harmonic transition-state theory on r2SCAN+rVV10//rev-vdW-DF2 run on SiH4* → SiH3* + H* on the Si-terminated (10-11) surface of hexagonal MoSi2 (remark: the same calculation in rev-vdW-DF2 missed its lab check on barriers; the saddle is mainly another motion than the bond's breaking) finished: log10 of the forward rate constant in s⁻¹ (200 °C) = 8.9, log10 of the forward rate constant in s⁻¹ (300 °C) = 9.4, log10 of the forward rate constant in s⁻¹ (400 °C) = 9.7, log10 of the backward rate constant in s⁻¹ (300 °C, per site at unit coverages) = 0.4, log10 of the reaction probability per collision from the gas (300 °C) = -2.3
harmonic transition-state theory on RPBE//rev-vdW-DF2 run on cleavage of chain-like *C6 into 2 *CCC on the (321) facet of Mo, chain-C6: a chain of bare carbon atoms finished: log10 of the forward rate constant in s⁻¹ (200 °C) = 3.5, log10 of the forward rate constant in s⁻¹ (300 °C) = 5.3, log10 of the forward rate constant in s⁻¹ (400 °C) = 6.5, log10 of the backward rate constant in s⁻¹ (300 °C, per site at unit coverages) = 1.7
harmonic transition-state theory on rev-vdW-DF2 run on Mo(NH)I3* → MoI3* + NH* on the Mo/N-terminated β-Mo2N(001) surface (remark: this method missed its lab check on barriers; the program warned about an electronic state; only an estimate, as no saddle converged) finished: log10 of the forward rate constant in s⁻¹ (200 °C) = 3.2, log10 of the forward rate constant in s⁻¹ (300 °C) = 4.9, log10 of the forward rate constant in s⁻¹ (400 °C) = 6.1
harmonic transition-state theory on rev-vdW-DF2 run on reaction SiBr* → Br* + Si* on Si-terminated C49-TiSi2(021) (axes a < c < b) (remark: this method missed its lab check on barriers) finished: log10 of the forward rate constant in s⁻¹ (200 °C) = 6.5, log10 of the forward rate constant in s⁻¹ (300 °C) = 7.6, log10 of the forward rate constant in s⁻¹ (400 °C) = 8.3, log10 of the backward rate constant in s⁻¹ (300 °C, per site at unit coverages) = 5.5
harmonic transition-state theory on r2SCAN+rVV10//rev-vdW-DF2 run on cleavage of hydrogen from surface-bound CH2CH, with C2H2 and H both staying adsorbed, on NiSi2(111) terminated by silicon (remark: the same calculation in rev-vdW-DF2 missed its lab check on barriers) finished: log10 of the forward rate constant in s⁻¹ (200 °C) = -2.2, log10 of the forward rate constant in s⁻¹ (300 °C) = 0.3, log10 of the forward rate constant in s⁻¹ (400 °C) = 2.0, log10 of the backward rate constant in s⁻¹ (300 °C, per site at unit coverages) = 3.3
harmonic transition-state theory on r2SCAN+rVV10//rev-vdW-DF2 run on surface reaction CH2CHCH2_ads → CH2CHCH_ads + H_ads on single-crystal Ir(211) (remark: the same calculation in rev-vdW-DF2 missed its lab check on barriers) finished: log10 of the forward rate constant in s⁻¹ (200 °C) = 7.8, log10 of the forward rate constant in s⁻¹ (300 °C) = 8.5, log10 of the forward rate constant in s⁻¹ (400 °C) = 9.1, log10 of the backward rate constant in s⁻¹ (300 °C, per site at unit coverages) = 6.9
harmonic transition-state theory on r2SCAN+rVV10//rev-vdW-DF2 run on surface reaction RuO3_ads → RuO2_ads + O_ads on single-crystal Ru(0001) (remark: the same calculation in rev-vdW-DF2 missed its lab check on barriers; the saddle has no imaginary mode on a rigid slab) finished: log10 of the forward rate constant in s⁻¹ (200 °C) = 9.0, log10 of the forward rate constant in s⁻¹ (300 °C) = 9.7, log10 of the forward rate constant in s⁻¹ (400 °C) = 10.1, log10 of the backward rate constant in s⁻¹ (300 °C, per site at unit coverages) = 2.6, log10 of the reaction probability per collision from the gas (300 °C) = 0.0
harmonic transition-state theory on rev-vdW-DF2 run on elementary step CH3CCHCCH2* + * → CH2CCHCCH2* + H* on θ-CuAl2(001) with Al termination (remark: this method missed its lab check on barriers) finished: log10 of the forward rate constant in s⁻¹ (200 °C) = 2.9, log10 of the forward rate constant in s⁻¹ (300 °C) = 4.5, log10 of the forward rate constant in s⁻¹ (400 °C) = 5.7, log10 of the backward rate constant in s⁻¹ (300 °C, per site at unit coverages) = 8.9
harmonic transition-state theory on rev-vdW-DF2 run on surface reaction CH3C(O)CHCHCHC_ads → CH2C(O)CHCHCHC_ads + H_ads on single-crystal Rh(211) (remark: this method missed its lab check on barriers) finished: log10 of the forward rate constant in s⁻¹ (200 °C) = 7.0, log10 of the forward rate constant in s⁻¹ (300 °C) = 8.0, log10 of the forward rate constant in s⁻¹ (400 °C) = 8.7, log10 of the backward rate constant in s⁻¹ (300 °C, per site at unit coverages) = 7.5
harmonic transition-state theory on RPBE//rev-vdW-DF2 run on the reaction WOF* → WF* + O* on Si-terminated tetragonal WSi2(112) finished: log10 of the forward rate constant in s⁻¹ (200 °C) = 1.4, log10 of the forward rate constant in s⁻¹ (300 °C) = 3.5, log10 of the forward rate constant in s⁻¹ (400 °C) = 4.9
harmonic transition-state theory on r2SCAN+rVV10//rev-vdW-DF2 run on NH* → H* + N* on Al-terminated Al3Ti(110) (remark: the same calculation in rev-vdW-DF2 missed its lab check on barriers) finished: log10 of the forward rate constant in s⁻¹ (200 °C) = -0.3, log10 of the forward rate constant in s⁻¹ (300 °C) = 2.1, log10 of the forward rate constant in s⁻¹ (400 °C) = 3.8, log10 of the backward rate constant in s⁻¹ (300 °C, per site at unit coverages) = 5.6
harmonic transition-state theory on rev-vdW-DF2 run on elementary step SiIOH* → OH* + SiI* on the Ru/Si-terminated (110) surface of RuSi in the CsCl structure type (remark: this method missed its lab check on barriers; the saddle has no imaginary mode on a rigid slab) finished: log10 of the forward rate constant in s⁻¹ (200 °C) = 1.9, log10 of the forward rate constant in s⁻¹ (300 °C) = 3.6, log10 of the forward rate constant in s⁻¹ (400 °C) = 4.9, log10 of the backward rate constant in s⁻¹ (300 °C, per site at unit coverages) = 9.9